Relaxed structures from a DFT study of these cases:
- the reaction MoCl5 → MoCl4* + Cl* at a full inhibitor layer of imidazole (bound by imidazole → C3H3N2* + ½ H2; 3.9 per nm²) on bare TiN(100)
- MoCl5 adsorbed on a full inhibitor layer of imidazole (bound by imidazole → C3H3N2* + ½ H2; 3.9 per nm²), less one molecule per cell, on bare TiN(100)

They can include metastable forms and reference structures, such as a clean host or a free molecule. Learned potentials proposed many of the starting structures, and made any amorphous part.

A slab (C18Cl5H18MoN92Ti80, net moment 2 μB), relaxed in r2SCAN+rVV10 with the first 80 atoms held:
214
Lattice="13.3585 0 0 0 13.3585 0 0 0 25" pbc="T T F"
N 0 0 6
N 6.679 0 6
Ti 4.676 0.668 6
Ti 11.355 0.668 6
N 2.672 1.336 6
N 9.351 1.336 6
Ti 0.668 2.004 6
Ti 7.347 2.004 6
N 5.343 2.672 6
N 12.023 2.672 6
Ti 3.34 3.34 6
Ti 10.019 3.34 6
N 1.336 4.008 6
N 8.015 4.008 6
Ti 6.011 4.676 6
Ti 12.691 4.676 6
N 4.008 5.343 6
N 10.687 5.343 6
Ti 2.004 6.011 6
Ti 8.683 6.011 6
N 0 6.679 6
N 6.679 6.679 6
Ti 4.676 7.347 6
Ti 11.355 7.347 6
N 2.672 8.015 6
N 9.351 8.015 6
Ti 0.668 8.683 6
Ti 7.347 8.683 6
N 5.343 9.351 6
N 12.023 9.351 6
Ti 3.34 10.019 6
Ti 10.019 10.019 6
N 1.336 10.687 6
N 8.015 10.687 6
Ti 6.011 11.355 6
Ti 12.691 11.355 6
N 4.008 12.023 6
N 10.687 12.023 6
Ti 2.004 12.691 6
Ti 8.683 12.691 6
Ti 0 0 8.112
Ti 6.679 0 8.112
N 4.676 0.668 8.112
N 11.355 0.668 8.112
Ti 2.672 1.336 8.112
Ti 9.351 1.336 8.112
N 0.668 2.004 8.112
N 7.347 2.004 8.112
Ti 5.343 2.672 8.112
Ti 12.023 2.672 8.112
N 3.34 3.34 8.112
N 10.019 3.34 8.112
Ti 1.336 4.008 8.112
Ti 8.015 4.008 8.112
N 6.011 4.676 8.112
N 12.691 4.676 8.112
Ti 4.008 5.343 8.112
Ti 10.687 5.343 8.112
N 2.004 6.011 8.112
N 8.683 6.011 8.112
Ti 0 6.679 8.112
Ti 6.679 6.679 8.112
N 4.676 7.347 8.112
N 11.355 7.347 8.112
Ti 2.672 8.015 8.112
Ti 9.351 8.015 8.112
N 0.668 8.683 8.112
N 7.347 8.683 8.112
Ti 5.343 9.351 8.112
Ti 12.023 9.351 8.112
N 3.34 10.019 8.112
N 10.019 10.019 8.112
Ti 1.336 10.687 8.112
Ti 8.015 10.687 8.112
N 6.011 11.355 8.112
N 12.691 11.355 8.112
Ti 4.008 12.023 8.112
Ti 10.687 12.023 8.112
N 2.004 12.691 8.112
N 8.683 12.691 8.112
N 6.676 -0.001 10.244
Ti 11.365 0.64 10.221
Ti 4.67 0.679 10.23
N 2.67 1.335 10.248
Ti 0.664 1.991 10.219
Ti 7.319 2.005 10.216
N 5.345 2.673 10.249
N 12.023 2.67 10.239
Ti 3.36 3.333 10.22
Ti 10.027 3.353 10.234
N 8.017 4.004 10.243
Ti 6.012 4.673 10.219
Ti 12.7 4.683 10.22
N 4.007 5.344 10.248
N 10.686 5.34 10.247
Ti 2.004 6.023 10.245
Ti 8.676 6.016 10.218
Ti 4.67 7.35 10.238
Ti 11.34 7.322 10.238
Ti 0.688 8.669 10.231
Ti 7.345 8.675 10.215
Ti 3.334 10.009 10.234
Ti 10.019 10.035 10.235
Ti 5.983 11.364 10.237
Ti 12.687 11.382 10.228
Ti 2.022 12.683 10.244
Ti 8.7 12.69 10.194
N 0.01 -0.001 10.268
N 9.351 1.341 10.252
N 1.343 4.006 10.267
N 6.675 6.679 10.259
N 13.356 6.679 10.255
N 2.674 8.012 10.259
N 9.348 8.022 10.255
N 12.026 9.348 10.252
N 5.344 9.352 10.252
N 1.33 10.685 10.252
N 8.007 10.691 10.252
N 4.003 12.024 10.257
N 10.69 12.019 10.26
Ti 6.67 0.012 12.248
Ti 12.022 2.685 12.235
Ti 8.02 3.99 12.239
Ti 12.008 9.349 12.239
N 8.651 12.707 12.212
N 4.68 0.683 12.34
N 11.358 0.676 12.28
Ti 2.679 1.344 12.259
Ti 9.346 1.317 12.276
N 0.665 2.009 12.271
N 7.353 1.998 12.325
N 3.35 3.34 12.281
Ti 1.34 3.981 12.343
N 6.021 4.68 12.324
N 12.715 4.66 12.304
Ti 4.009 5.339 12.251
N 8.684 5.987 12.296
Ti 13.354 6.66 12.284
N 4.685 7.338 12.347
N 11.34 7.361 12.336
Ti 9.323 8.021 12.29
N 0.644 8.682 12.334
N 7.348 8.725 12.281
Ti 5.354 9.344 12.262
N 3.334 10.008 12.311
Ti 1.33 10.682 12.258
Ti 8.031 10.723 12.278
N 6.017 11.362 12.338
Ti 0.001 0.028 12.431
N 10.011 3.323 12.365
Ti 10.672 5.341 12.375
N 2.009 5.997 12.366
Ti 6.692 6.664 12.421
N 10.021 10.015 12.36
N 12.686 11.35 12.368
Ti 10.707 12.012 12.417
N 2.006 12.691 12.357
Ti 5.359 2.688 12.503
Ti 2.671 8.008 12.486
Ti 4.009 12.025 12.473
N 5.332 2.863 14.493
N 11.008 5.329 14.485
N 7.023 6.996 14.454
N 2.59 8.098 14.498
N 4.069 11.922 14.491
N 10.124 12.252 14.455
H 10.582 0.969 14.642
H 9.16 6.742 14.583
C 9.816 0.206 14.686
H 5.793 10.656 14.673
Cl 13.268 0.382 14.792
H 5.473 5.002 14.791
C 8.307 7.377 14.786
H 2.246 10.211 14.832
C 8.984 11.584 14.843
H 10.799 3.235 14.878
Cl 1.781 3.284 14.852
H 11.842 7.288 14.852
H 8.964 10.502 14.931
C 11.371 4.142 15.007
C 11.944 6.223 14.985
H 5.048 0.832 15.147
H 2.725 6.038 15.13
H 5.152 7.838 15.1
C 6.232 7.892 15.125
N 8.588 0.423 15.157
C 5.221 4.04 15.217
C 2.167 9.204 15.216
C 4.973 11.145 15.173
C 8.055 12.531 15.27
H 2.398 13.05 15.259
C 5.05 1.876 15.414
C 2.481 7.059 15.392
C 3.232 12.404 15.478
N 8.36 8.421 15.607
H 7.08 12.372 15.706
N 12.463 4.217 15.772
C 12.831 5.537 15.774
C 7.059 8.752 15.83
H 0.306 5.905 16.353
N 4.898 3.853 16.473
C 1.831 8.777 16.474
H 6.767 9.553 16.496
N 4.781 11.109 16.47
C 4.789 2.494 16.613
N 2.036 7.423 16.573
Mo 0.283 2.585 16.653
C 3.683 11.906 16.676
Cl 11.614 1.791 17.293
H 1.489 9.362 17.313
Cl 1.63 0.997 17.63
H 4.532 2.04 17.556
H 3.285 12.075 17.663
Cl 0.861 4.073 18.235

A slab (C18Cl5H18MoN92Ti80, net moment 1 μB), relaxed in r2SCAN+rVV10 with the first 80 atoms held:
214
Lattice="13.3585 0 0 0 13.3585 0 0 0 25" pbc="T T F"
N 0 0 6
N 6.679 0 6
Ti 4.676 0.668 6
Ti 11.355 0.668 6
N 2.672 1.336 6
N 9.351 1.336 6
Ti 0.668 2.004 6
Ti 7.347 2.004 6
N 5.343 2.672 6
N 12.023 2.672 6
Ti 3.34 3.34 6
Ti 10.019 3.34 6
N 1.336 4.008 6
N 8.015 4.008 6
Ti 6.011 4.676 6
Ti 12.691 4.676 6
N 4.008 5.343 6
N 10.687 5.343 6
Ti 2.004 6.011 6
Ti 8.683 6.011 6
N 0 6.679 6
N 6.679 6.679 6
Ti 4.676 7.347 6
Ti 11.355 7.347 6
N 2.672 8.015 6
N 9.351 8.015 6
Ti 0.668 8.683 6
Ti 7.347 8.683 6
N 5.343 9.351 6
N 12.023 9.351 6
Ti 3.34 10.019 6
Ti 10.019 10.019 6
N 1.336 10.687 6
N 8.015 10.687 6
Ti 6.011 11.355 6
Ti 12.691 11.355 6
N 4.008 12.023 6
N 10.687 12.023 6
Ti 2.004 12.691 6
Ti 8.683 12.691 6
Ti 0 0 8.112
Ti 6.679 0 8.112
N 4.676 0.668 8.112
N 11.355 0.668 8.112
Ti 2.672 1.336 8.112
Ti 9.351 1.336 8.112
N 0.668 2.004 8.112
N 7.347 2.004 8.112
Ti 5.343 2.672 8.112
Ti 12.023 2.672 8.112
N 3.34 3.34 8.112
N 10.019 3.34 8.112
Ti 1.336 4.008 8.112
Ti 8.015 4.008 8.112
N 6.011 4.676 8.112
N 12.691 4.676 8.112
Ti 4.008 5.343 8.112
Ti 10.687 5.343 8.112
N 2.004 6.011 8.112
N 8.683 6.011 8.112
Ti 0 6.679 8.112
Ti 6.679 6.679 8.112
N 4.676 7.347 8.112
N 11.355 7.347 8.112
Ti 2.672 8.015 8.112
Ti 9.351 8.015 8.112
N 0.668 8.683 8.112
N 7.347 8.683 8.112
Ti 5.343 9.351 8.112
Ti 12.023 9.351 8.112
N 3.34 10.019 8.112
N 10.019 10.019 8.112
Ti 1.336 10.687 8.112
Ti 8.015 10.687 8.112
N 6.011 11.355 8.112
N 12.691 11.355 8.112
Ti 4.008 12.023 8.112
Ti 10.687 12.023 8.112
N 2.004 12.691 8.112
N 8.683 12.691 8.112
Ti 4.656 0.661 10.218
Ti 11.374 0.67 10.234
Ti 7.333 2.019 10.222
Ti 3.34 3.308 10.228
Ti 10.026 3.363 10.249
Ti 6.016 4.684 10.21
Ti 12.681 4.659 10.229
N 4.007 5.338 10.248
Ti 2.004 6.009 10.217
Ti 8.675 5.999 10.238
N 13.356 6.675 10.237
Ti 11.341 7.311 10.211
Ti 4.659 7.367 10.233
N 9.349 8.017 10.242
Ti 0.699 8.675 10.215
Ti 7.337 8.668 10.196
N 12.028 9.348 10.237
Ti 3.351 10.018 10.23
Ti 10.022 10.035 10.224
N 1.337 10.692 10.242
N 8.011 10.688 10.244
Ti 5.988 11.344 10.224
Ti 12.679 11.383 10.212
Ti 2.025 12.706 10.232
Ti 8.711 12.69 10.188
N 6.678 13.355 10.24
N 0.011 0.006 10.274
N 2.667 1.335 10.272
N 9.353 1.343 10.251
N 5.343 2.671 10.257
N 12.024 2.671 10.273
N 1.334 4.001 10.271
N 8.014 4.006 10.268
N 10.68 5.341 10.262
N 6.674 6.68 10.263
N 2.674 8.016 10.25
N 5.346 9.347 10.251
N 4.007 12.016 10.255
N 10.692 12.029 10.255
Ti 0.671 2.002 10.381
Ti 4.017 5.345 12.244
Ti 0.003 6.693 12.233
Ti 9.335 8.027 12.25
N 7.376 8.723 12.216
Ti 12.008 9.353 12.215
Ti 1.34 10.673 12.227
N 8.643 12.68 12.223
Ti 6.676 13.341 12.228
N 4.713 0.651 12.309
N 11.366 0.668 12.288
Ti 9.329 1.302 12.277
N 7.355 1.971 12.31
N 3.355 3.346 12.312
Ti 7.993 4.01 12.327
N 6.013 4.719 12.274
N 12.682 4.696 12.303
N 2.005 6.018 12.268
N 8.659 6.019 12.338
N 4.65 7.333 12.326
N 11.359 7.367 12.304
N 0.653 8.692 12.315
Ti 5.371 9.343 12.312
N 3.341 10.008 12.337
Ti 8.036 10.703 12.259
N 6.039 11.345 12.322
N 12.681 11.326 12.32
N 2.02 12.666 12.312
Ti 2.714 1.326 12.431
N 0.673 2.005 12.43
Ti 5.374 2.649 12.421
Ti 11.986 2.703 12.415
N 9.983 3.346 12.359
Ti 1.346 4.036 12.423
Ti 6.662 6.674 12.423
N 10.024 10.015 12.364
Ti 10.695 12.01 12.408
Ti 13.355 13.328 12.432
Ti 10.677 5.396 12.487
Ti 2.653 8.006 12.488
Ti 4.025 11.986 12.482
N 5.693 2.994 14.429
N 6.656 7.369 14.402
N 10.201 12.408 14.414
H 10.304 1.193 14.453
N 10.696 5.722 14.506
N 2.384 7.879 14.498
N 4.173 11.875 14.485
C 9.694 0.31 14.61
Mo 0.717 2.014 14.632
H 11.987 7.441 14.709
H 4.812 8.485 14.667
C 5.894 8.496 14.684
Cl 2.981 1.306 14.8
H 7.783 2.66 14.804
Cl 11.822 2.795 14.808
C 6.97 3.375 14.839
Cl 1.351 4.362 14.784
H 0.552 8.99 14.818
Cl 0.019 13.047 14.803
H 5.726 13.334 14.846
H 3.808 3.913 14.866
H 8.711 6.983 14.853
C 7.887 7.687 14.876
C 4.883 3.945 14.971
C 9.297 11.598 15.038
H 3.984 6.562 15.147
H 2.723 10.395 15.098
H 9.424 10.528 15.121
C 11.351 6.72 15.201
C 1.267 8.29 15.219
N 8.558 0.345 15.304
H 9.443 4.158 15.272
C 6.719 9.405 15.33
C 5.079 12.564 15.252
C 3.051 7.058 15.383
N 7.974 8.895 15.434
C 3.496 11.084 15.395
C 10.024 5.036 15.493
C 6.817 4.513 15.623
C 8.301 12.4 15.588
N 5.512 4.87 15.682
H 6.438 10.358 15.75
H 7.571 5.07 16.154
H 7.461 12.125 16.207
N 11.146 6.7 16.495
C 1.337 7.716 16.462
N 5.035 12.265 16.528
N 2.462 6.941 16.551
C 4.027 11.334 16.633
C 10.302 5.638 16.695
Cl 0.724 2.022 16.963
H 0.637 7.804 17.279
H 3.755 10.897 17.581
H 9.953 5.371 17.681

A slab (C18Cl5H18MoN92Ti80, net moment 1 μB), relaxed in r2SCAN+rVV10 with the first 80 atoms held:
214
Lattice="13.3585 0 0 0 13.3585 0 0 0 25" pbc="T T F"
N 0 0 6
N 6.679 0 6
Ti 4.676 0.668 6
Ti 11.355 0.668 6
N 2.672 1.336 6
N 9.351 1.336 6
Ti 0.668 2.004 6
Ti 7.347 2.004 6
N 5.343 2.672 6
N 12.023 2.672 6
Ti 3.34 3.34 6
Ti 10.019 3.34 6
N 1.336 4.008 6
N 8.015 4.008 6
Ti 6.011 4.676 6
Ti 12.691 4.676 6
N 4.008 5.343 6
N 10.687 5.343 6
Ti 2.004 6.011 6
Ti 8.683 6.011 6
N 0 6.679 6
N 6.679 6.679 6
Ti 4.676 7.347 6
Ti 11.355 7.347 6
N 2.672 8.015 6
N 9.351 8.015 6
Ti 0.668 8.683 6
Ti 7.347 8.683 6
N 5.343 9.351 6
N 12.023 9.351 6
Ti 3.34 10.019 6
Ti 10.019 10.019 6
N 1.336 10.687 6
N 8.015 10.687 6
Ti 6.011 11.355 6
Ti 12.691 11.355 6
N 4.008 12.023 6
N 10.687 12.023 6
Ti 2.004 12.691 6
Ti 8.683 12.691 6
Ti 0 0 8.112
Ti 6.679 0 8.112
N 4.676 0.668 8.112
N 11.355 0.668 8.112
Ti 2.672 1.336 8.112
Ti 9.351 1.336 8.112
N 0.668 2.004 8.112
N 7.347 2.004 8.112
Ti 5.343 2.672 8.112
Ti 12.023 2.672 8.112
N 3.34 3.34 8.112
N 10.019 3.34 8.112
Ti 1.336 4.008 8.112
Ti 8.015 4.008 8.112
N 6.011 4.676 8.112
N 12.691 4.676 8.112
Ti 4.008 5.343 8.112
Ti 10.687 5.343 8.112
N 2.004 6.011 8.112
N 8.683 6.011 8.112
Ti 0 6.679 8.112
Ti 6.679 6.679 8.112
N 4.676 7.347 8.112
N 11.355 7.347 8.112
Ti 2.672 8.015 8.112
Ti 9.351 8.015 8.112
N 0.668 8.683 8.112
N 7.347 8.683 8.112
Ti 5.343 9.351 8.112
Ti 12.023 9.351 8.112
N 3.34 10.019 8.112
N 10.019 10.019 8.112
Ti 1.336 10.687 8.112
Ti 8.015 10.687 8.112
N 6.011 11.355 8.112
N 12.691 11.355 8.112
Ti 4.008 12.023 8.112
Ti 10.687 12.023 8.112
N 2.004 12.691 8.112
N 8.683 12.691 8.112
Ti 4.656 0.662 10.218
Ti 11.373 0.67 10.234
Ti 7.334 2.019 10.221
Ti 3.34 3.309 10.228
Ti 10.025 3.362 10.249
Ti 6.016 4.684 10.212
Ti 12.682 4.659 10.23
N 4.007 5.338 10.248
Ti 2.004 6.009 10.217
Ti 8.676 5.999 10.238
N 13.356 6.676 10.238
Ti 11.341 7.312 10.212
Ti 4.659 7.366 10.234
N 9.35 8.017 10.242
Ti 0.698 8.676 10.217
Ti 7.338 8.667 10.194
N 12.028 9.348 10.237
Ti 3.35 10.018 10.23
Ti 10.022 10.035 10.225
N 1.337 10.692 10.242
N 8.011 10.689 10.243
Ti 5.988 11.344 10.223
Ti 12.678 11.383 10.213
Ti 2.025 12.706 10.232
Ti 8.712 12.691 10.19
N 6.677 13.355 10.24
N 0.011 0.006 10.274
N 2.667 1.335 10.272
N 9.353 1.343 10.251
N 5.343 2.671 10.257
N 12.025 2.671 10.273
N 1.334 4.001 10.271
N 8.014 4.006 10.269
N 10.68 5.341 10.262
N 6.674 6.68 10.263
N 2.674 8.016 10.25
N 5.346 9.346 10.25
N 4.007 12.016 10.255
N 10.692 12.029 10.257
Ti 0.672 2.002 10.381
Ti 4.016 5.346 12.244
Ti 0.004 6.693 12.233
N 7.375 8.721 12.211
Ti 12.007 9.354 12.216
Ti 1.34 10.673 12.227
N 8.641 12.678 12.226
Ti 6.676 13.34 12.228
N 4.714 0.651 12.31
N 11.367 0.668 12.287
Ti 9.328 1.302 12.28
N 7.355 1.97 12.308
N 3.356 3.346 12.314
Ti 7.993 4.01 12.33
N 6.011 4.719 12.275
N 12.683 4.696 12.303
N 2.005 6.02 12.268
N 8.659 6.018 12.339
N 4.65 7.333 12.33
N 11.358 7.368 12.303
Ti 9.334 8.028 12.252
N 0.653 8.692 12.318
Ti 5.371 9.343 12.31
N 3.341 10.008 12.337
Ti 8.035 10.701 12.256
N 6.039 11.343 12.32
N 12.681 11.327 12.321
N 2.02 12.666 12.313
Ti 2.714 1.326 12.433
N 0.673 2.006 12.427
Ti 5.374 2.649 12.422
Ti 11.987 2.706 12.417
N 9.983 3.346 12.361
Ti 1.348 4.036 12.423
Ti 6.661 6.675 12.421
N 10.023 10.017 12.366
Ti 10.693 12.011 12.411
Ti 13.355 13.329 12.435
Ti 10.676 5.397 12.487
Ti 2.655 8.007 12.488
Ti 4.025 11.986 12.48
H 10.303 1.218 14.439
N 5.701 2.991 14.431
N 6.664 7.366 14.406
N 10.205 12.432 14.417
N 10.7 5.726 14.506
N 2.399 7.879 14.499
N 4.185 11.873 14.484
C 9.695 0.336 14.603
Mo 0.717 2.016 14.63
H 11.981 7.453 14.705
H 4.832 8.5 14.676
C 5.915 8.503 14.681
Cl 2.979 1.3 14.804
H 7.792 2.662 14.803
Cl 11.826 2.802 14.808
C 6.98 3.378 14.833
Cl 1.356 4.363 14.784
H 8.722 6.973 14.834
H 0.56 8.976 14.828
Cl 0.022 13.049 14.806
H 5.736 13.336 14.841
H 3.815 3.9 14.88
C 7.905 7.686 14.85
C 4.89 3.937 14.981
H 4.01 6.57 15.137
H 2.749 10.381 15.098
C 9.319 11.627 15.069
C 11.35 6.729 15.198
C 1.28 8.278 15.224
H 9.447 10.559 15.154
C 5.098 12.558 15.247
N 8.573 0.373 15.321
H 9.454 4.158 15.275
C 6.758 9.422 15.287
C 3.073 7.057 15.378
N 8.012 8.906 15.378
C 3.525 11.068 15.393
C 10.03 5.04 15.494
C 6.825 4.513 15.621
C 8.327 12.432 15.626
N 5.519 4.862 15.691
H 6.494 10.388 15.69
H 7.58 5.072 16.15
H 7.499 12.16 16.262
N 11.142 6.713 16.491
N 2.485 6.928 16.545
C 1.355 7.695 16.463
N 5.071 12.244 16.52
C 4.072 11.305 16.627
C 10.301 5.649 16.694
Cl 0.713 2.035 16.96
H 0.654 7.772 17.28
H 3.812 10.859 17.574
H 9.951 5.384 17.68
